Si(100)-2×1 surface with one OH and one H per dimer and all OH groups aligned on one side of the row, reaction O-H* + SiH2Cl2 → O-SiH2Cl* + HCl (first ligand exchange), 1.18 nm² supercell | transition-state theory on r²SCAN+rVV10 (remark: this method missed its lab check on barriers) | base-10 logarithm of the forward reaction rate constant (s⁻¹) from the adsorbed complex at 300 °C: 7.8 | base-10 logarithm of the forward reaction rate constant (s⁻¹) from the adsorbed complex at 400 °C: 8.4
glassy InGaZnO4, O atom (bonded to 1 In and 2 Ga; 3.06 Å from the defect) at an O vacancy (charge +2; the missing O was bonded to 3 In and 1 Zn; nearest metals In at 2.1 Å, Zn at 2.2 Å, In at 2.4 Å, In at 2.9 Å and Ga at 3.0 Å) | r²SCAN (remark: not checked against measurements; a learned potential made the glass; without the cell's charged background, about 0.2 eV higher per unit of positive charge; with the core hole its sign may differ) | initial-state O 1s core-level binding energy shift relative to the O average in the defect-free film: -0.12 eV | defect-induced initial-state shift in the O 1s binding energy of the same atom: -0.24 eV
alpha-quartz SiO2 (P3221), C on O's site next to C on Si's site, charge +1, spin 1/2, about C1 symmetry, nucleus: O with 1 C at 1.28 Å and 1 Si at 1.70 Å, 2.31 Å from the atom with the most spin | r²SCAN on HSE06 geometries | C_Q(¹⁷O): -8.37 MHz | spin-up minus spin-down electron count in the atom's Voronoi cell: 0.051 electrons
fragmentation of gaseous IrH2⁺ to IrH⁺ and a neutral H atom | ωB97M-V//ωB97X-D3(BJ) (remark: not checked against measurements) | D(0 K): 3.09 eV
[Cd(OH)3(H2O)]− in water, distorted tetrahedral, singlet | B3LYP-D4/C-PCM with no outer waters | Cd–O_OH distance: 2.161 angstrom | r(Cd–O_water): 2.485 angstrom
CH3C(C)CHC(CH)CH3* dissociation to CH3C(C)CHC(C)CH3* + H* at the (0001) surface of ruthenium | optB88-vdW//rev-vdW-DF2 (remark: not checked against measurements) | ΔE_rxn (species adsorbed separately): -0.39 eV
a free-standing (10-10) film of 6 cation layers cut from wurtzite (P63mc) AlN, 2×1 cell, with 2 HCl taken up on each face per 31 Å² cell | one-shot HSE06 on r²SCAN+rVV10 orbitals and geometries (remark: not checked against measurements; sensitive to the arrangement of H) | IE shift vs. bare film (from bulk E_v, avg. of both faces): 2.18 eV
the reaction MoO2Cl2* → MoOCl2* + O* on Mo(321) precovered with 10.8 H per nm², 1.11 nm² cell | RPBE//rev-vdW-DF2 (remark: a pose with a barely broken bond is lower; an adsorbed state may be short-lived; it may split as it lands; the layer rearranges into a higher form than its reference, and a lower one may exist) | intrinsic activation energy of the surface step, from the adsorbed reactant: 0.35 eV
monoclinic hafnium dioxide (P2_1/c), Ti interstitial defect (Ti_{i}), charge +3, spin 1/2, about C1 symmetry, nucleus: Ti with 6 O at 1.89 to 2.67 Å and 2 Hf at 2.57 to 2.69 Å, part of the defect and with the most spin | PBEsol on HSE06 geometries (remark: not checked against measurements) | e²qQ/h of ⁴⁷Ti: 97.2 MHz
amorphous carbon-doped silicon oxide (SiCOH) with a methyl/Si molar ratio of two thirds (represented by Si27C18O45H54), reaction Si-O + HF → Si-F + H-O of one molecule with one Si-O bond, representative scissile bond of 1.61 Å, attacked Si center 4-fold coordinated by O, departing O 2-fold by Si with a bond angle of 145° | rev-vdW-DF2 on r²SCAN+rVV10 geometries (remark: the same calculation in r2SCAN+rVV10 missed its lab check on reaction energies; the glass is a bond-switching model) | product-state energy with the free molecule plus empty glass as the zero of energy (negative = more stable): -0.24 eV
(121) TB in MnP-type NiSi | GGA-PBEsol (remark: not checked against measurements) | excess energy of the grain boundary per unit area: 1.003 J m-2
amorphous In-Ga oxide (In:Ga = 2:1), hydroxyl's O at interstitial H (charge -1; with two electrons trapped on metals) | LAK ΔSCF on r²SCAN geometries (remark: a learned potential made the glass; some sites may ionize in a larger cell; some sites aren't minima in HSE06; some sites include a lasting rearrangement of the glass; most sites are probably less stable than at charge +1) | dispersion (1 s.d.) of oxygen 1s core-level shifts among 8 sites: 0.76 eV
F-43m phase of InP with Se-for-P substitution at 6.25% of the P positions (doping level 1.2×10²¹ cm⁻³), neutral dopant repeated periodically, cell clamped at the dopant-free r2SCAN+rVV10 lattice, SO coupling ignored | TASK on r²SCAN geometries (remark: the same calculation in HSE06 missed its lab check) | band-filling shift of the absorption edge for as many electrons in the rigid bands of the dopant-free host: 0.973 eV | m*_opt (undoped host, rigid bands, same electron concentration): 0.311 m₀ | unscreened plasma energy E_p for an equal density of conduction electrons in the frozen band structure of the undoped crystal: 2.33 eV
bare W(110), reaction C4H11OSi* → CH3* + C3H8OSi* at a full inhibitor layer of methoxytrimethylsilane (bound by SiMe3(OMe) → SiC4H11O* + ½ H2; 2.7 per nm²), 1.48 nm² cell | r²SCAN+rVV10 (remark: this method missed its lab check on layers' densities and losses; other bonds change too; some of the layer's molecules broke further as it was packed) | reaction barrier: 1.12 eV
a-Ga-Zn-O (cation ratio Ga:Zn = 1:2), Ga atom (neighbours O at 1.81, 1.84, 1.90 and 1.95 Å; nearest metal Zn at 2.79 Å; 4.5 Å from the defect) at an O vacancy holding one H (charge 0; as H on metal; the missing O was bonded to 1 Ga and 3 Zn; nearest metals Ga at 1.8 Å, Zn at 2.1 Å, Zn at 2.2 Å, Zn at 3.0 Å and Ga at 3.3 Å) | LAK on r²SCAN geometries (remark: not checked against measurements; a learned potential made the glass; the isotropic part lacks core polarization; this form is never the stable one in HSE06) | isotropic ⁶⁹Ga hyperfine interaction A_iso: 40.5 MHz | ⁶⁹Ga principal HFCC (smallest in magnitude): 38.8 MHz | ⁶⁹Ga hyperfine tensor eigenvalue of second-largest magnitude: 39.0 MHz | gallium-69 principal hyperfine parameter A of largest magnitude: 43.6 MHz
OH-terminated amorphous Al2O3 (7.2 OH nm⁻²), surface O atom (bonded to 3 Al; 3.8 Å below the adsorbate-free surface's top heavy atom) beside reacted InMe3 (split into C2H6In (on O) and CH3 (on Al)), θ = 0.90 nm⁻² | HSE06 ΔSCF on r²SCAN+rVV10 geometries (remark: its lab check passed, but had no case like this; one small patch, and a learned potential made the glass; the surface is metastable, as it has a lower form; other products may be lower) | O 1s XPS peak position on a binding-energy scale zeroed at the adsorbate-free surface's vacuum level and calibrated with one measured line: 535.74 eV | E_B(O 1s) − E_B(substrate O 1s): -0.25 eV
phosphorus substituting for silicon at the (211) twin boundary in C11b WSi2, Si-site substitution, d = 2.0 Å from the GB plane, GB area per solute 0.85 nm² | r²SCAN (remark: not checked against measurements) | E_seg vs. substitutional solute in bulk WSi2 (E_seg < 0: segregation favored): -0.09 eV
gaseous LiCl, name: lithium chloride | ωB97X-D3(BJ) | Li–Cl distance: 2.018 angstrom
trigonal Te (P3121), interstitial C, with the pure elements as reservoirs | r²SCAN+rVV10 with HSE06 band edges (remark: an unsure finite-size correction; a lower state may be missing; not checked against measurements) | defect formation energy E^f for a mid-gap Fermi level: 4.36 eV | equilibrium charge state for a mid-gap Fermi level: 0.00 e
ring opening of adsorbed cyclo[C(CH2CH3)(O)CHCCHCH] to CH3CH2C(O)CHCCHCH* on Ir(211) | harmonic transition-state theory on rev-vdW-DF2 (remark: this method missed its lab check on barriers) | log10 of the forward rate coefficient in s⁻¹ at 200 °C: 5.2 | log10 of the forward rate coefficient in s⁻¹ at 300 °C: 6.7 | log10 of the forward rate coefficient in s⁻¹ at 400 °C: 7.7 | log10 k_r (s⁻¹) for the reverse reaction at 300 °C: -2.1
a-MoO3 (4.1 OH/nm², model of Mo native oxide) vs. a-HfO2 (6.7 OH/nm²), initial uptake of MoO2Cl2 after the inhibitor butylphosphonic acid (100 Pa; a layer with a one-molecule gap in each cell wherever it stays), precursor pressure of 10 Pa | transition-state theory on optB88-vdW//r²SCAN+rVV10 (no better than guessing on published processes) (remark: r2SCAN+rVV10 missed its lab check on sticking probabilities; first steps on ideal surfaces, not a film's selectivity; one patch of a glass that a learned potential made; the limits are for a further step that takes 1 s or no time; this approach missed its lab check on selectivity; uptake on HfO2 is rough; uptake on oxidised Mo is rough) | lower end of the estimated range of log10 of the oxidised Mo versus HfO2 uptake-rate ratio at 250 °C: -3.2 | lower end of the estimated range of log10 of the oxidised Mo versus HfO2 uptake-rate ratio at 400 °C: -3.1 | lower end of the estimated range of log10 of the oxidised Mo versus HfO2 uptake-rate ratio at 550 °C: -2.6 | upper limit of log10 of the uptake rate on oxidized Mo over that on HfO2 at 250 °C: -0.3 | upper limit of log10 of the uptake rate on oxidized Mo over that on HfO2 at 400 °C: -0.2 | upper limit of log10 of the uptake rate on oxidized Mo over that on HfO2 at 550 °C: -0.2
amorphous TiO2 surface with an OH density of 4.1 nm⁻², reaction O-H* + Hf(NMe2)4 → O-Hf(NMe2)3* + HNMe2 (Hf(NMe2)4 = tetrakis(dimethylamido)hafnium) at a full inhibitor layer of aniline (bound by aniline + OH* → C6H6N* + H2O; 2.7 per nm²), less one molecule per cell,, cell footprint 1.46 nm², gas pressure set to 10 Pa | transition-state theory on HSE06-D3(BJ)//r²SCAN+rVV10 (remark: not checked against measurements; from a constrained structure, not a true saddle; one patch of a glass that a learned potential made; the separated products may be too high; with estimated vibrations) | log10(r_net / s⁻¹) per site at 150 °C, competing reactions neglected: 4.1 | log10(r_net / s⁻¹) per site at 250 °C, competing reactions neglected: 4.1 | log10(r_net / s⁻¹) per site at 350 °C, competing reactions neglected: 4.0
gaseous Zr(GeH3)Cl3, name: trichloro(germyl)zirconium | ωB97M-V//ωB97X-D3(BJ) | Zr 4d weight in the excess-electron MO of the relaxed anion: 77 % | Cl 3p weight in the excess-electron MO of the relaxed anion: 10 % | fraction of the relaxed anion's excess-electron orbital outside the occupied free-atom shells: 7 % | r_rms of the extra electron's orbital in the relaxed anion: 1.6 angstrom
β-gallia, Zn substituting for Ga (Zn_{Ga}), orientational average, q = -1 defects at 1x10^20 cm^-3 on fourfold (tetrahedral) Ga sites, ignoring scattering from mobile carriers | HSE06 (partly with r²SCAN force constants) + T-matrix and Boltzmann transport (remark: the same calculation in r2SCAN missed its lab check on dopants that give free carriers) | κ_L (300 K, defect mass perturbation only): 16.2 W m⁻¹ K⁻¹